Compound; Symmetry; System; Method; Remark; a_iso(¹⁹F) [MHz]; Anisotropic ¹⁹F hyperfine constant b (A∥ = a + 2b) [MHz]
HfZrO4; Pc; F on O's site next to La on Zr's site, polar orthorhombic phase, Hf and Zr in alternate (001) planes, charge +1, spin 1/2, on the O site with 2 Hf and 1 Zr at a mean 2.11 Å, about C1 symmetry, nucleus: F with 2 Hf at 2.11 to 2.19 Å and 1 La at 2.47 Å, part of the defect, 3.42 Å from the atom with the most spin; PBEsol on HSE06 geometries; "a lower, rearranged state exists; in a test radical the isotropic part was over 25% off the all-electron value"; 0.53; 1.10